formula; space group; method; result
Nb7Sr6O21; R-3; DFT (r2SCAN); "elastic constant (C11) 320 GPa; elastic constant (C12) 120 GPa; elastic constant (C13) 142 GPa; elastic constant (C33) 300 GPa; elastic constant (C44) 123 GPa; elastic constant (C14) 17.3 GPa"
BaCo2(AsO4)2 (BCAO); R-3; r2SCAN+U; elastic constant (C15) -2.4 GPa